1. zinc-blende GaP, wavelength: 689: HSE06 refractive index at 689 nm on HSE06's bands 3.02, birefringence at 689 nm on HSE06's bands 0.000